At the transition-state theory on HSE06-D3(BJ)//r2SCAN+rVV10 level, HfCl4 adsorbed on a full inhibitor layer of dichlorodimethylsilane (bound by SiMe2Cl2 + H* → SiC2H6Cl* + HCl; 3.3 per nm²), less one molecule per cell, on amorphous HfO₂ surface with an OH density of 6.7 nm⁻² (1.19 nm² supercell, gas pressure 10 Pa) (remark: not checked against measurements; one patch of a glass that a learned potential made; with estimated vibrations) shows a log10 θeq of the intact molecule at 250 °C, neglecting reactions of -1.3.
According to transition-state theory on optB88-vdW//r2SCAN+rVV10, bis(cyclopentadienyl)cobalt adsorbed on a full inhibitor layer of (dimethylamino)trimethylsilane (bound by SiMe3(NMe2) → SiC5H14N* + ½ H2; 1.9 per nm²) on bare Ru(0001) (1.57 nm² cell, gas at 10 Pa) (remark: not checked against measurements; with estimated vibrations) has a log10 θeq of the intact molecule at 250 °C, neglecting reactions of -6.1.